Ca8PbSn3O16 (P2/m, monoclinic) / DFT-r2SCAN / bulk modulus B0: 129 GPa
Li2Ni12As7 (P-6) / r²SCAN+rVV10 / bulk modulus B0: 146 GPa
Ni2Pd2Pt5 (I4/mmm, tetragonal) / DFT-r2SCAN / bulk modulus B0: 231 GPa
Be2AlSbTe2 (Pmmm, orthorhombic) / r²SCAN+rVV10 / bulk modulus B0: 44 GPa
Sr2LaTaO6 (Pc, monoclinic) / DFT-r2SCAN / bulk modulus B0: 126 GPa
GaGeH3CO3 (R-3) / r²SCAN+D4 / bulk modulus B0: 32 GPa
RbKU2O6 (Fm-3m) / DFT-r2SCAN / bulk modulus B0: 145 GPa
Ba3SnSeS3 (R3m, rhombohedral) / DFT-r2SCAN / bulk modulus B0: 34 GPa
K3AlTe3 (P21/c, monoclinic) / r²SCAN+rVV10 / bulk modulus B0: 16 GPa
CaNi4B (P6/mmm, hexagonal) / DFT-PBEsol / bulk modulus B0: 154 GPa
Y9N11 (P4/mmm, tetragonal) / DFT-r2SCAN / bulk modulus B0: 113 GPa
CuBe4BTe6 (C222) / r²SCAN+rVV10 / bulk modulus B0: 66 GPa
DyGaO3 (Ia-3, cubic) / DFT-r2SCAN / bulk modulus B0: 167 GPa
K3LaIrO6 (R-3c) / DFT-PBEsol / bulk modulus B0: 46 GPa
FeSb2Se4 (C2/m, monoclinic) / r²SCAN+rVV10 / bulk modulus B0: 31 GPa
Ho14Si3As13 (P-6m2, hexagonal) / DFT-r2SCAN / bulk modulus B0: 85 GPa